DFT results

CuAl3Se5 (P1) by r²SCAN (remark: signs depend on the cell's orientation) => piezoelectric stress coefficient (e31) -0.03 C/m², piezoelectric stress coefficient (e32) -0.05 C/m², piezoelectric stress coefficient (e33) -0.04 C/m², piezoelectric stress coefficient (e34) -0.01 C/m², piezoelectric stress coefficient (e35) 0.07 C/m², piezoelectric stress coefficient (e36) -0.05 C/m²
Sn4TeS3 (Pm, monoclinic) by r2SCAN+rVV10 and r2SCAN (remark: signs depend on the cell's orientation) => piezoelectric stress coefficient (e11) 0.41 C/m², piezoelectric stress coefficient (e12) 0.19 C/m², piezoelectric stress coefficient (e13) -0.26 C/m², piezoelectric stress coefficient (e15) 0.11 C/m², piezoelectric stress coefficient (e24) -0.06 C/m², piezoelectric stress coefficient (e26) 0.30 C/m²
FeCrTeO6 (P42nm, tetragonal) by r2SCAN+U and HSE06 (remark: signs depend on the cell's orientation) => piezoelectric stress coefficient (e15) 0.23 C/m², piezoelectric stress coefficient (e31) 0.25 C/m², piezoelectric stress coefficient (e33) -0.27 C/m²
Ti3SnO8 (P2, monoclinic) by r²SCAN (remark: signs depend on the cell's orientation) => piezoelectric stress coefficient (e14) -0.51 C/m², piezoelectric stress coefficient (e16) 1.92 C/m², piezoelectric stress coefficient (e21) 0.47 C/m², piezoelectric stress coefficient (e22) 1.12 C/m², piezoelectric stress coefficient (e23) 0.74 C/m², piezoelectric stress coefficient (e25) 0.01 C/m²
LaYO3 (C2) by r²SCAN (remark: signs depend on the cell's orientation) => piezoelectric stress coefficient (e14) 0.03 C/m², piezoelectric stress coefficient (e16) -0.12 C/m², piezoelectric stress coefficient (e21) -0.15 C/m², piezoelectric stress coefficient (e22) -0.15 C/m², piezoelectric stress coefficient (e23) -0.09 C/m², piezoelectric stress coefficient (e25) 0.02 C/m²
Ta12MoO33 (C2) by r²SCAN (remark: signs depend on the cell's orientation) => piezoelectric stress coefficient (e34) 0.02 C/m², piezoelectric stress coefficient (e36) -0.03 C/m²
fresnoite-type Rb2V3O8 by r2SCAN+U and HSE06 (remark: signs depend on the cell's orientation) => piezoelectric stress coefficient (e15) 0.35 C/m², piezoelectric stress coefficient (e31) 0.09 C/m², piezoelectric stress coefficient (e33) 0.27 C/m²
AgCuIn2S4 (I-4, tetragonal) by r²SCAN (remark: signs depend on the cell's orientation) => piezoelectric stress coefficient (e14) -0.28 C/m², piezoelectric stress coefficient (e15) 0.03 C/m², piezoelectric stress coefficient (e31) 0.01 C/m², piezoelectric stress coefficient (e36) -0.28 C/m²
BaAg2SnTeSe3 (P1, triclinic) by r2SCAN+rVV10 and r2SCAN (remark: signs depend on the cell's orientation) => piezoelectric stress coefficient (e21) 0.17 C/m², piezoelectric stress coefficient (e22) 0.24 C/m², piezoelectric stress coefficient (e23) 0.06 C/m², piezoelectric stress coefficient (e24) 0.00 C/m², piezoelectric stress coefficient (e25) -0.05 C/m², piezoelectric stress coefficient (e26) -0.11 C/m²
Ag2HgSiTe2Se2 (C2, monoclinic) by r2SCAN+rVV10 and r2SCAN (remark: signs depend on the cell's orientation) => piezoelectric stress coefficient (e34) 0.58 C/m², piezoelectric stress coefficient (e36) -0.44 C/m²
MgCdS2 (P-4m2, tetragonal) by r²SCAN (remark: signs depend on the cell's orientation) => piezoelectric stress coefficient (e15) -0.29 C/m², piezoelectric stress coefficient (e31) -0.32 C/m²
MgCdTe2 (Pm, monoclinic) by r2SCAN+rVV10 and r2SCAN (remark: signs depend on the cell's orientation) => piezoelectric stress coefficient (e11) -0.02 C/m², piezoelectric stress coefficient (e12) 0.05 C/m², piezoelectric stress coefficient (e13) 0.05 C/m², piezoelectric stress coefficient (e15) -0.02 C/m², piezoelectric stress coefficient (e24) -0.04 C/m², piezoelectric stress coefficient (e26) 0.02 C/m²
GaAlTeS (P3m1, trigonal) by r2SCAN+rVV10 and r2SCAN (remark: signs depend on the cell's orientation) => piezoelectric stress coefficient (e15) 0.00 C/m², piezoelectric stress coefficient (e22) 0.19 C/m², piezoelectric stress coefficient (e31) 0.01 C/m², piezoelectric stress coefficient (e33) -0.06 C/m²
MgBeSe2 (Cm, monoclinic) by r²SCAN (remark: signs depend on the cell's orientation) => piezoelectric stress coefficient (e31) -0.04 C/m², piezoelectric stress coefficient (e32) 0.02 C/m², piezoelectric stress coefficient (e33) -0.02 C/m², piezoelectric stress coefficient (e35) -0.03 C/m²
Cd2Sn2SbP3 (C2, monoclinic) by r2SCAN+rVV10 and r2SCAN (remark: signs depend on the cell's orientation) => piezoelectric stress coefficient (e34) -0.03 C/m², piezoelectric stress coefficient (e36) -0.05 C/m²
CdZnTe2 (Cm, monoclinic) by r2SCAN+rVV10 and r2SCAN (remark: signs depend on the cell's orientation) => piezoelectric stress coefficient (e11) 0.05 C/m², piezoelectric stress coefficient (e12) -0.01 C/m², piezoelectric stress coefficient (e13) -0.02 C/m², piezoelectric stress coefficient (e15) 0.02 C/m², piezoelectric stress coefficient (e24) -0.03 C/m², piezoelectric stress coefficient (e26) -0.01 C/m²
CaZrGe2O7 (C2, monoclinic) by r²SCAN (remark: signs depend on the cell's orientation) => piezoelectric stress coefficient (e34) -1.97 C/m², piezoelectric stress coefficient (e36) 0.25 C/m²
BaCa(BO3)F (Cm, monoclinic) by r²SCAN (remark: signs depend on the cell's orientation) => piezoelectric stress coefficient (e31) 0.06 C/m², piezoelectric stress coefficient (e32) 0.02 C/m², piezoelectric stress coefficient (e33) 0.63 C/m², piezoelectric stress coefficient (e35) -0.10 C/m²
LaSiO3F (P-62c, hexagonal) by r²SCAN (remark: signs depend on the cell's orientation) => piezoelectric stress coefficient (e11) -0.65 C/m²
wurtzite-stannite Ag2HgSnS4 by r2SCAN+rVV10 and r2SCAN (remark: signs depend on the cell's orientation) => piezoelectric stress coefficient (e15) 0.34 C/m², piezoelectric stress coefficient (e24) 0.26 C/m², piezoelectric stress coefficient (e31) 0.17 C/m², piezoelectric stress coefficient (e32) 0.37 C/m², piezoelectric stress coefficient (e33) -0.61 C/m²
Ca3Al3NbSi2O14 (P321) by r²SCAN (remark: signs depend on the cell's orientation) => piezoelectric stress coefficient (e11) -0.32 C/m², piezoelectric stress coefficient (e14) 0.39 C/m²
Ag2SiTe3 (Cmc21, orthorhombic) by r2SCAN+rVV10 and r2SCAN (remark: signs depend on the cell's orientation) => piezoelectric stress coefficient (e15) -0.06 C/m², piezoelectric stress coefficient (e24) -0.05 C/m², piezoelectric stress coefficient (e31) 0.00 C/m², piezoelectric stress coefficient (e32) -0.14 C/m², piezoelectric stress coefficient (e33) -0.12 C/m²
K3La(AsO4)2 (P21, monoclinic) by r²SCAN (remark: signs depend on the cell's orientation) => piezoelectric stress coefficient (e14) 0.03 C/m², piezoelectric stress coefficient (e16) -0.04 C/m², piezoelectric stress coefficient (e21) -0.07 C/m², piezoelectric stress coefficient (e22) 0.40 C/m², piezoelectric stress coefficient (e23) -0.01 C/m², piezoelectric stress coefficient (e25) 0.11 C/m²
NaZn(CO3)(OH) (Pc, monoclinic) by r²SCAN (remark: signs depend on the cell's orientation) => piezoelectric stress coefficient (e31) -0.05 C/m², piezoelectric stress coefficient (e32) -0.40 C/m², piezoelectric stress coefficient (e33) 0.51 C/m², piezoelectric stress coefficient (e35) -0.17 C/m²
Ba3YFe2O9 (P3m1, trigonal) by r2SCAN+U and HSE06 (remark: signs depend on the cell's orientation) => piezoelectric stress coefficient (e15) -0.16 C/m², piezoelectric stress coefficient (e22) 0.10 C/m², piezoelectric stress coefficient (e31) -0.51 C/m², piezoelectric stress coefficient (e33) -0.19 C/m²
Zn3BeTe4 (P-43m, cubic) by r2SCAN+rVV10 and r2SCAN (remark: signs depend on the cell's orientation) => piezoelectric stress coefficient (e14) -0.08 C/m²
BiS2 (P21, monoclinic) by r2SCAN+rVV10 and r2SCAN (remark: signs depend on the cell's orientation) => piezoelectric stress coefficient (e34) 0.02 C/m², piezoelectric stress coefficient (e36) 0.00 C/m²
CuAlSeS (Cc) by r²SCAN (remark: signs depend on the cell's orientation) => piezoelectric stress coefficient (e31) -0.06 C/m², piezoelectric stress coefficient (e32) 0.06 C/m², piezoelectric stress coefficient (e33) 0.00 C/m², piezoelectric stress coefficient (e35) 0.00 C/m²
CdZnGe2As4 (I-4, tetragonal) by r²SCAN (remark: signs depend on the cell's orientation) => piezoelectric stress coefficient (e14) -0.03 C/m², piezoelectric stress coefficient (e15) -0.01 C/m², piezoelectric stress coefficient (e31) -0.01 C/m², piezoelectric stress coefficient (e36) -0.21 C/m²
Sr2SiSe4 (Ama2) by r2SCAN+rVV10 and r2SCAN (remark: signs depend on the cell's orientation) => piezoelectric stress coefficient (e15) -0.57 C/m², piezoelectric stress coefficient (e24) 0.20 C/m², piezoelectric stress coefficient (e31) -0.38 C/m², piezoelectric stress coefficient (e32) 0.06 C/m², piezoelectric stress coefficient (e33) 0.38 C/m²
La15GdO24 (C2, monoclinic) by r2SCAN and HSE06 (remark: signs depend on the cell's orientation) => piezoelectric stress coefficient (e14) -0.01 C/m², piezoelectric stress coefficient (e16) -0.02 C/m², piezoelectric stress coefficient (e21) -0.05 C/m², piezoelectric stress coefficient (e22) -0.06 C/m², piezoelectric stress coefficient (e23) -0.06 C/m², piezoelectric stress coefficient (e25) 0.00 C/m²
Mg2InWO6 (P1) by r2SCAN+U and HSE06 (remark: signs depend on the cell's orientation) => piezoelectric stress coefficient (e31) -0.18 C/m², piezoelectric stress coefficient (e32) -0.19 C/m², piezoelectric stress coefficient (e33) -0.36 C/m², piezoelectric stress coefficient (e34) 0.06 C/m², piezoelectric stress coefficient (e35) 0.44 C/m², piezoelectric stress coefficient (e36) -0.29 C/m²